Relaxed structures from a DFT study of the reaction GaCl3(g) + H* → GaCl2* + HCl(g) (exchange with a surface group; the molecule's Cl atom bonds to the surface group's H atom, and the rest of the molecule stays on the surface) at a surface P atom on H-covered InP(001)-2×2

They can include metastable forms and reference structures, such as a clean host or a free molecule. Learned potentials proposed many of the starting structures, and made any amorphous part.

A slab (Cl3GaH16In24P32), relaxed in r2SCAN+rVV10 with the first 28 atoms held:
76
Lattice="11.7716 0 0 0 11.7716 0 0 0 25" pbc="T T F"
H 0.703 0.703 6
H 6.588 0.703 6
H 2.24 2.24 6
H 8.126 2.24 6
H 5.183 5.183 6
H 11.069 5.183 6
H 0.703 6.588 6
H 6.588 6.588 6
H 2.24 8.126 6
H 8.126 8.126 6
H 5.183 11.069 6
H 11.069 11.069 6
P 1.472 1.472 6.929
P 7.357 1.472 6.929
P 4.414 4.414 6.929
P 10.3 4.414 6.929
P 1.472 7.357 6.929
P 7.357 7.357 6.929
P 4.414 10.3 6.929
P 10.3 10.3 6.929
In 2.943 0 8.4
In 8.829 0 8.4
In 0 2.943 8.4
In 5.886 2.943 8.4
In 2.943 5.886 8.4
In 8.829 5.886 8.4
In 0 8.829 8.4
In 5.886 8.829 8.4
P 4.464 1.455 9.868
P 10.241 1.56 9.888
P 7.45 4.35 9.869
P 1.452 4.463 9.871
P 10.346 7.34 9.867
P 4.356 7.445 9.877
P 1.552 10.246 9.86
P 7.342 10.351 9.872
In 0.036 0.026 11.174
In 2.994 2.993 11.218
In 5.923 5.911 11.151
In 8.906 8.906 11.219
In 5.935 0.05 11.468
In 8.887 3.019 11.544
In 0.023 5.911 11.467
In 2.997 8.91 11.509
P 7.409 7.393 12.545
P 1.527 1.484 12.58
P 4.475 4.457 12.586
P 10.382 10.339 12.624
P 1.476 7.423 13.014
P 4.453 10.396 13.046
P 7.403 1.514 13.079
P 10.361 4.472 13.11
In 3.061 5.801 14.212
In 6.082 8.794 14.205
In 0.112 2.708 14.294
In 5.658 3.024 14.305
In 8.828 6.221 14.291
In 9.144 11.769 14.308
In 2.92 0.274 14.356
In 11.605 8.933 14.367
P 5.104 6.767 15.443
P 2.254 3.684 15.483
P 6.673 5.196 15.494
P 8.185 9.609 15.486
P 0.772 11.096 15.52
P 10.98 0.893 15.856
P 3.828 2.145 15.859
P 9.721 8.031 15.859
H 1.943 4.089 16.801
H 7.763 9.904 16.803
H 6.853 5.039 16.89
Cl 1.965 7.418 16.932
Cl 4.454 9.912 16.929
H 1.107 10.771 16.854
Ga 4.127 7.751 17.34
Cl 4.778 7.108 19.268

A slab (Cl3GaH16In24P32), relaxed in r2SCAN+rVV10 with the first 28 atoms held:
76
Lattice="11.7716 0 0 0 11.7716 0 0 0 25" pbc="T T F"
H 0.703 0.703 6
H 6.588 0.703 6
H 2.24 2.24 6
H 8.126 2.24 6
H 5.183 5.183 6
H 11.069 5.183 6
H 0.703 6.588 6
H 6.588 6.588 6
H 2.24 8.126 6
H 8.126 8.126 6
H 5.183 11.069 6
H 11.069 11.069 6
P 1.472 1.472 6.929
P 7.357 1.472 6.929
P 4.414 4.414 6.929
P 10.3 4.414 6.929
P 1.472 7.357 6.929
P 7.357 7.357 6.929
P 4.414 10.3 6.929
P 10.3 10.3 6.929
In 2.943 0 8.4
In 8.829 0 8.4
In 0 2.943 8.4
In 5.886 2.943 8.4
In 2.943 5.886 8.4
In 8.829 5.886 8.4
In 0 8.829 8.4
In 5.886 8.829 8.4
P 4.464 1.455 9.868
P 10.237 1.562 9.887
P 7.449 4.349 9.87
P 1.454 4.459 9.871
P 10.346 7.34 9.867
P 4.353 7.446 9.876
P 1.553 10.245 9.86
P 7.344 10.35 9.872
In 5.921 5.911 11.148
In 0.035 0.027 11.169
In 2.995 2.993 11.223
In 8.907 8.905 11.222
In 5.935 0.048 11.464
In 8.885 3.021 11.545
In 0.022 5.908 11.463
In 2.996 8.91 11.51
P 7.407 7.392 12.543
P 1.527 1.482 12.578
P 4.473 4.461 12.588
P 10.384 10.339 12.622
P 1.474 7.42 13.011
P 4.453 10.397 13.045
P 7.401 1.513 13.077
P 10.36 4.473 13.109
In 3.057 5.804 14.217
In 6.08 8.793 14.203
In 0.113 2.71 14.291
In 5.657 3.024 14.302
In 8.826 6.221 14.291
In 9.145 11.769 14.302
In 2.919 0.273 14.355
In 11.607 8.93 14.367
P 5.103 6.767 15.445
P 2.254 3.684 15.482
P 6.671 5.195 15.493
P 8.183 9.612 15.482
P 0.771 11.095 15.519
P 10.979 0.894 15.851
P 3.828 2.144 15.856
P 9.718 8.033 15.855
H 1.945 4.08 16.804
H 7.768 9.901 16.802
H 6.851 5.038 16.889
Cl 1.956 7.422 16.915
Cl 4.448 9.911 16.943
H 1.104 10.779 16.855
Ga 4.118 7.749 17.341
Cl 4.741 7.098 19.276

A slab (Cl2GaH15In24P32), relaxed in r2SCAN+rVV10 with the first 28 atoms held:
74
Lattice="11.7716 0 0 0 11.7716 0 0 0 25" pbc="T T F"
H 0.703 0.703 6
H 6.588 0.703 6
H 2.24 2.24 6
H 8.126 2.24 6
H 5.183 5.183 6
H 11.069 5.183 6
H 0.703 6.588 6
H 6.588 6.588 6
H 2.24 8.126 6
H 8.126 8.126 6
H 5.183 11.069 6
H 11.069 11.069 6
P 1.472 1.472 6.929
P 7.357 1.472 6.929
P 4.414 4.414 6.929
P 10.3 4.414 6.929
P 1.472 7.357 6.929
P 7.357 7.357 6.929
P 4.414 10.3 6.929
P 10.3 10.3 6.929
In 2.943 0 8.4
In 8.829 0 8.4
In 0 2.943 8.4
In 5.886 2.943 8.4
In 2.943 5.886 8.4
In 8.829 5.886 8.4
In 0 8.829 8.4
In 5.886 8.829 8.4
P 4.467 1.448 9.872
P 10.234 1.565 9.879
P 7.451 4.349 9.866
P 1.451 4.467 9.871
P 10.348 7.341 9.873
P 4.346 7.454 9.873
P 1.559 10.24 9.862
P 7.337 10.351 9.875
In 0.031 0.025 11.147
In 5.917 5.917 11.133
In 2.998 2.999 11.21
In 8.895 8.901 11.223
In 5.94 0.051 11.486
In 8.888 3.019 11.545
In 0.02 5.909 11.478
In 2.997 8.91 11.522
P 7.425 7.353 12.542
P 1.51 1.497 12.55
P 4.516 4.427 12.569
P 10.379 10.345 12.603
P 1.488 7.422 13.037
P 7.395 1.524 13.075
P 10.35 4.484 13.103
P 4.451 10.383 13.085
In 3.115 5.78 14.152
In 6.115 8.755 14.171
In 9.141 0.017 14.272
In 2.913 0.33 14.319
In 0.097 2.729 14.261
In 11.573 8.935 14.347
In 5.792 3.158 14.369
In 8.705 6.095 14.361
P 2.262 3.693 15.449
P 5.271 6.597 15.442
P 8.197 9.61 15.461
P 0.759 11.119 15.487
P 10.969 0.915 15.824
P 3.858 2.18 15.807
P 6.821 5.058 15.805
P 9.7 8.004 15.816
H 1.934 4.085 16.769
H 7.789 9.915 16.782
H 1.082 10.823 16.83
Cl 2.463 8.242 17.094
Ga 4.298 7.133 17.398
Cl 4.763 6.669 19.402
